{"compound": "perovskite CdVO3", "space_group": "Pnma", "method": "r2SCAN", "remark": "the magnetic order is undecided", "net magnetic moment [μB/atom]": 0.2}
{"compound": "WZnB", "space_group": "Cmcm", "method": "r2SCAN", "net magnetic moment [μB/atom]": 0.0}
{"compound": "Na3GaO3", "space_group": "C2/m", "method": "r2SCAN", "net magnetic moment [μB/atom]": 0.0}
{"compound": "Pt2SnSi", "space_group": "P21/m", "method": "PBEsol", "net magnetic moment [μB/atom]": 0.0}
{"compound": "schmitterite (UTeO5)", "method": "r2SCAN+D4", "net magnetic moment [μB/atom]": 0.0}
{"compound": "Ca9(HTe)(OH)17", "space_group": "R3m", "method": "r2SCAN+rVV10", "net magnetic moment [μB/atom]": 0.0}
{"compound": "MgGaBO4", "space_group": "Imma", "method": "r2SCAN", "net magnetic moment [μB/atom]": 0.0}
{"compound": "Pr2TiN3", "space_group": "C2/c", "method": "r2SCAN", "remark": "4f moments left out", "net magnetic moment [μB/atom]": 0.0}
{"compound": "Sc2NiAs", "space_group": "Pmmn", "method": "r2SCAN", "net magnetic moment [μB/atom]": 0.0}
{"compound": "K4TlVMo2O12", "space_group": "P-1", "method": "r2SCAN", "net magnetic moment [μB/atom]": 0.0}
{"compound": "AlVO4", "space_group": "P3121", "method": "r2SCANh", "net magnetic moment [μB/atom]": 0.0}
{"compound": "anti-Ruddlesden-Popper Sr4P2O", "space_group": "I4/mmm", "method": "r2SCAN+rVV10", "net magnetic moment [μB/atom]": 0.0}